{"compound": "CF3C(O)2CHC(CF3)O(ads) → hfac(ads) + O(ads) step on the Ir(100) surface", "system": "hfac: hexafluoroacetylacetonate", "method": "harmonic transition-state theory on RPBE//rev-vdW-DF2", "log10 of the forward rate constant in s⁻¹ (200 °C)": 8.7, "log10 of the forward rate constant in s⁻¹ (300 °C)": 9.4, "log10 of the forward rate constant in s⁻¹ (400 °C)": 9.8, "log10 of the backward rate constant in s⁻¹ (300 °C, per site at unit coverages)": 2.1}